Calculated properties

## GdSi on top of GaAs(110)
r2SCAN meta-GGA results
interfacial energy γ: -0.65 J m⁻²

## Al in place of Si at the interface of ScSi(010) on Si(001), 1.69×10¹⁴ per cm²
r2SCAN meta-GGA results
remark: a nearly equal site gives another shift; the Fermi level reaches a band edge; a lone dopant may differ; an idealized interface; this method failed its lab check
ΔΦBn (doped − undoped): 0.06 eV

## Zr on InGaP2(001)
r2SCAN with HSE06 band edges results
remark: this method failed a lab check: a barrier's change between two contacts on one III–V crystal; this method failed a lab check: a barrier's change between two nitrides or other such compounds on Si or Ge
barrier height ΦBn: 0.56 eV
barrier height ΦBp: 1.18 eV

## NbNi₃ on top of ZnO(101̄0)
r2SCAN with HSE06 band edges results
remark: this method failed its lab check
barrier height ΦBn: -0.11 eV
barrier height ΦBp: 2.61 eV